{"formula": "Cd4Te3Se", "sg": "#25", "case": "point defect N_Te, 2g site at (0, 0.26, 0.76), under growth conditions most favorable to the defect", "xc": "r²SCAN+rVV10 with HSE06 band edges", "formation energy with Fermi level in mid gap [eV]": 2.85}
{"formula": "beta-Ga2O3", "sg": "#12", "case": "Hf_Ga–S_O", "xc": "PBE0", "transition level above valence band (+3/+1) [eV]": 1.68}
{"formula": "Sr3Al3Ge2SbO14", "sg": "#150", "case": "point defect Ga_Ge", "xc": "r²SCAN with HSE06 band edges", "transition level above valence band (+1/0) [eV]": 0.47, "transition level below conduction band (+1/0) [eV]": 4.99, "transition level above valence band (0/-1) [eV]": 1.32, "transition level below conduction band (0/-1) [eV]": 4.15}
{"formula": "YTeI", "sg": "#59", "xc": "r²SCAN+rVV10", "nearest neighbours (Y–I) [Å]": 3.03, "nearest neighbours (Y–Te) [Å]": 3.05}